| crystal | case | functional | remark | d(Si–O) between the attacked and leaving atoms [Å] | distance from the molecule-derived Cl to the attacked Si site [Å] | interatomic distance between the reacting molecule's Cl and the migrating H [Å] | O···H distance (leaving atom to transferred atom) [Å] |
|---|---|---|---|---|---|---|---|
| Hf2Si2O5N2 with an amorphous structure | reaction Si-O + HCl → Si-Cl + H-O of one molecule with one Si-O bond, after reaction, 1.62 Å bond chosen as representative, attacked SiO_4 site, leaving O bound to 1 Si and 2 Hf at 125° and 126° to the reacting bond | r2SCAN+rVV10 | a learned potential made the glass; other bonds change too; the molecule falls apart with no barrier; the attacked bond doesn't fully break | 1.67 | 2.38 | 2.97 | 0.99 |